Calculated properties

Experiment gives SiO2 (phase not stated) an electron affinity of 0.9 eV. At the DFT (LDA) level, the (0001) surface of α-quartz SiO2 (P3121) (7.3 Å film) shows a conduction band minimum below the vacuum level of 5.19 eV.
According to DFT-PBEsol, the (11-20) surface of Zn2SeTe (P3m1) (8.3 Å film) has a conduction band minimum below the vacuum level of 3.58 eV.